amorphous SiO2 slab with an areal density of 4.1 OH per nm², etch step (*O)2Si(OH)2 + HF(g) + NH3(g) → (*O)2SiF(OH) + H2O(g) + NH3(g) (HF replacing OH, with NH3 as the proton's relay), initial d(Si–O) = 1.60, 1.63, 1.64, 1.64 Å at one Si site, 1.45 nm² supercell | HSE06-D3(BJ)//r2SCAN+rVV10 (remark: not checked against measurements; a proton is already shared or passed in the adsorbed state; one patch of a glass that a learned potential made; one site of one small amorphous model; the surface is metastable, as it has a lower form) | initial-state coadsorption energy E_coads for both molecules (negative values indicate binding): -1.76 eV
Si0.5Ge0.5(100), with OH on each dimer's Si and H on its Ge, on alternate sides of the row, etch step (*GeH)(*Si)2Si(OH) + HF(g) + H2O(g) → (*GeH)(*Si)SiF(OH) + *SiH + H2O(g) (HF breaking the Si-Si back bond, with H2O as the proton's relay), at the Si that starts bonded to O at 1.66, Si at 2.35, Si at 2.36 and Ge at 2.47 Å, whose 2.35 Å bond breaks, 1.22 nm² cell | HSE06-D3(BJ)//r2SCAN+rVV10 with a ωB97M-V cluster correction (remark: not checked against measurements; one random arrangement of the alloy) | E(slab with both reactants co-adsorbed) − E(slab) − ΣE(isolated molecules): -1.20 eV
H-terminated Ge(100)-(2×1) (one H per dimer atom), etch step (*Ge)2GeF2 + HF(g) + NH3(g) → (*Ge)GeF3 + *GeH + NH3(g) (HF breaking the Ge-Ge back bond, with NH3 as the proton's relay; once the site has reacted with 1 HF), 1.28 nm² supercell | r2SCAN+rVV10 (remark: not checked against measurements) | E(slab with both reactants co-adsorbed) − E(slab) − ΣE(isolated molecules): -1.26 eV | overall reaction energy (isolated reactants to isolated products): -0.13 eV | ΔE (separated reactants → adsorbed products): -0.45 eV | desorption energy E_des of the volatile product: 0.32 eV
β-Si3N4(0001) with 6.0 NH2 and 6.0 NH per nm², etch step (*N)2(*NH)TiF + HF(g) + H2O(g) → (*N)2TiF2···*NH2 + H2O(g) (HF adding across the Ti-N back bond (to *NH), with H2O as the proton's relay; Ti in place of the reacting Si atom), 1.50 nm² cell | rev-vdW-DF2//r2SCAN+rVV10 (remark: not checked against measurements) | E(slab with both reactants co-adsorbed) − E(slab) − ΣE(isolated molecules): -1.39 eV
amorphous Si2N2O with 1.7 × 10¹⁴ NH2/cm², 3.4 × 10¹⁴ OH/cm² and 3.4 × 10¹⁴ NH/cm², etch step (*NH)(*O)SiF2 + HF(g) + H2O(g) → (*O)SiF3···*NH2 + H2O(g) (HF adding across the Si-N back bond, with H2O as the proton's relay; once the site has reacted with 1 HF), Si site with initial bond lengths Si–F 1.58 and 1.60 Å, Si–O 1.62 Å, Si–N 1.68 Å, 1.18 nm² cell | HSE06-D3(BJ)//r2SCAN+rVV10 (remark: not checked against measurements; one patch of a glass that a learned potential made; one site of one small amorphous model; the surface is metastable, as it has a lower form) | E(slab with both reactants co-adsorbed) − E(slab) − ΣE(isolated molecules): -1.58 eV
Si(110), with one H on each top Si atom, etch step (*Si)Si(OH)3 + H2O(g) + NH3(g) → *SiH + NH3(g) + Si(OH)4(g) (H2O breaking the last Si-Si back bond, with NH3 as the proton's relay; once the site has reacted with 2 H2O), 1.25 nm² cell | HSE06-D3(BJ)//r2SCAN+rVV10 with a CCSD(T) cluster correction (remark: not checked against measurements) | E(slab with both reactants co-adsorbed) − E(slab) − ΣE(isolated molecules): -0.93 eV